- bare W(110) versus amorphous Si3N4 with 4.3 NH2 and 4.3 NH per nm², initial uptake of tetrakis(dimethylamido)hafnium after the inhibitor (dimethylamino)trimethylsilane (100 Pa; a full layer wherever it stays), partial pressure of the precursor: 10 Pa: transition-state theory on optB88-vdW//r2SCAN+rVV10 (no better than guessing on published processes) (remark: r2SCAN+rVV10 missed its lab check on sticking probabilities; first steps on ideal surfaces, not a film's selectivity; one patch of a glass that a learned potential made; the slab has a lower form; this approach missed its lab check on selectivity; uptake on W(110) may be too high) log10 of the W(110)/Si3N4 uptake rate ratio at 150 °C -10.7, log10 of the W(110)/Si3N4 uptake rate ratio at 250 °C -9.0, log10 of the W(110)/Si3N4 uptake rate ratio at 350 °C -7.6